Computed values

| formula | symmetry | theory | result | experiment |
|---|---|---|---|---|
| LiO₄ScTi | Pmc2₁, orthorhombic | r²SCAN | crystal density 3.63 g/cm3; signed distance to the hull of all other phases (positive above) 43 meV atom⁻¹; cohesive energy of the solid 6.36 eV per atom | - |
| BaO₃Te | P2₁/m, monoclinic | r²SCAN | crystal density 5.54 g/cm3; signed distance to the hull of all other phases (positive above) -31 meV atom⁻¹; cohesive energy of the solid 4.66 eV per atom | - |
| CuLi₄Sn₂Y | R3m, rhombohedral | r²SCAN | crystal density 4.86 g/cm3; cohesive energy of the solid 3.04 eV per atom; DOS(E_F) 0.176 per eV per atom | - |
| Au₂I₃K₇O₃ | Amm2, orthorhombic | r²SCAN | crystal density 4.40 g/cm3; signed distance to the hull of all other phases (positive above) 14 meV atom⁻¹; cohesive energy of the solid 3.02 eV per atom | - |
| FeMnO₃ | Cm, monoclinic | r²SCAN | crystal density 4.04 g/cm3; signed distance to the hull of all other phases (positive above) 90 meV atom⁻¹; cohesive energy of the solid 5.07 eV per atom | FeMnO3 (bixbyite, Ia-3): density 4.945 g/cm³ |
| InO₆Sr₂Ta | Fm-3m, cubic | r²SCAN | crystal density 6.90 g/cm3; signed distance to the hull of all other phases (positive above) 38 meV atom⁻¹; cohesive energy of the solid 6.04 eV per atom | - |
| BLiO₂ | P4₁2₁2, tetragonal | r²SCAN | crystal density 2.85 g/cm3; signed distance to the hull of all other phases (positive above) 19 meV atom⁻¹; cohesive energy of the solid 5.91 eV per atom | BLiO2 (P21/c): density 2.223 g/cm³ (298 K) |
| CdMn₂OSe₂ | I-4m2, tetragonal | r2SCAN+rVV10 | crystal density 5.44 g/cm3; signed distance to the hull of all other phases (positive above) 70 meV atom⁻¹; cohesive energy of the solid 3.88 eV per atom | - |
| GdRuGa3 | Pm-3m | r²SCAN | crystal density 8.82 g/cm3; signed distance to the hull of all other phases (positive above) 18 meV atom⁻¹; cohesive energy of the solid 4.37 eV per atom; DOS(E_F) 0.36 per eV per atom | - |
| ZrNi12B6 | R-3m | GGA-PBE | crystal density 7.60 g/cm3; signed distance to the hull of all other phases (positive above) 57 meV atom⁻¹; cohesive energy of the solid 5.63 eV per atom; DOS(E_F) 0.58 per eV per atom | - |
| NaMoH5 | P4/nmm | GGA-PBE | crystal density 3.73 g/cm3; cohesive energy of the solid 2.68 eV per atom; DOS(E_F) 0.34 per eV per atom | - |
| CuFe₂LiS₄ | P-1, triclinic | r²SCAN | crystal density 3.39 g/cm3; cohesive energy of the solid 4.03 eV per atom | - |
| YbYGa4 | P6/mmm | r²SCAN | crystal density 7.08 g/cm3; signed distance to the hull of all other phases (positive above) 25 meV atom⁻¹; cohesive energy of the solid 3.61 eV per atom; DOS(E_F) 0.84 per eV per atom | - |
| I₂Pb | Cmcm, orthorhombic | GGA-PBE | crystal density 5.30 g/cm3; signed distance to the hull of all other phases (positive above) 119 meV atom⁻¹; cohesive energy of the solid 2.41 eV per atom | I2Pb (P-3m1): density 6.16 g/cm³ (specific gravity), cohesive energy 2.02 eV per atom (heats of formation) |
| Ag₂HgI₄ | P-42m, tetragonal | r2SCAN+D4 | crystal density 5.87 g/cm3; signed distance to the hull of all other phases (positive above) 2 meV atom⁻¹ | Ag2HgI4 (I-4): density 6.02 g/cm³ |
| OsSc₂W₃ | R-3m, rhombohedral | r²SCAN | crystal density 12.87 g/cm3; signed distance to the hull of all other phases (positive above) 89 meV atom⁻¹; cohesive energy of the solid 6.81 eV per atom; DOS(E_F) 0.56 per eV per atom | - |
| Ba2NbMoO6 | Fm-3m | r2SCAN+U | crystal density 6.67 g/cm3; signed distance to the hull of all other phases (positive above) -66 meV atom⁻¹ | - |
| Cl₆CuFeK₂ | P4/mnc, tetragonal | r2SCAN+rVV10 | crystal density 3.02 g/cm3; signed distance to the hull of all other phases (positive above) -7 meV atom⁻¹; cohesive energy of the solid 3.43 eV per atom | - |
| beta-ClIn | Cmcm, orthorhombic | GGA-PBE | crystal density 3.98 g/cm3; signed distance to the hull of all other phases (positive above) -23 meV atom⁻¹; cohesive energy of the solid 2.74 eV per atom | density 4.18 g/cm³ (red, 298 K); ClIn (P213): cohesive energy 2.95 eV per atom |
| AuF₅Mn | P4/mmm, tetragonal | r2SCAN+U | crystal density 4.65 g/cm3; signed distance to the hull of all other phases (positive above) 75 meV atom⁻¹; DOS(E_F) 0.15 per eV per atom | - |
| Co₃NPt | P6₃/mmc, hexagonal | r²SCAN | crystal density 11.70 g/cm3; signed distance to the hull of all other phases (positive above) 290 meV atom⁻¹; cohesive energy of the solid 4.74 eV per atom; DOS(E_F) 0.69 per eV per atom | - |
| Ag₂BaSe₄Si | I-42m, tetragonal | r2SCAN+rVV10 | crystal density 5.63 g/cm3; signed distance to the hull of all other phases (positive above) -10 meV atom⁻¹; cohesive energy of the solid 3.94 eV per atom | density 5.631 g/cm³ (tetragonal, calculated from X-ray cell) |
| Si2BON3 | R32 | r²SCAN | crystal density 2.48 g/cm3; signed distance to the hull of all other phases (positive above) 40 meV atom⁻¹; cohesive energy of the solid 6.34 eV per atom | - |
| AlKS₄Si | I-4, tetragonal | GGA-PBE | crystal density 2.05 g/cm3; signed distance to the hull of all other phases (positive above) 6 meV atom⁻¹; cohesive energy of the solid 4.02 eV per atom | - |